DFT results

1. GaBNAs [R3m], at 2 GPa: DFT (r2SCAN) cell length a 3.001 angstrom, unit-cell edge length c 40.30 angstrom, crystal density 5.373 g/cc, average nearest-neighbour interatomic distance 1.905 angstrom, average distance from the Ga site to the atoms in its nearest-neighbour shell 1.919 angstrom
2. Sn4S7Se [R3m], +3.6% biaxial strain in the (0001) plane: DFT (PBEsol) out-of-plane strain normal to (0001) -1.643 %
3. Ge3Si3N8 [Pm], +3% uniaxial strain along [100]: HSE06@PBE calculated minimum vertical band gap 4.431 eV
4. Cs2HfMgBr6 [P-3m1]: DFT (r2SCAN) (remark: doubtful: it includes the strain energy of another functional's geometry) ΔEf -1.7 eV per atom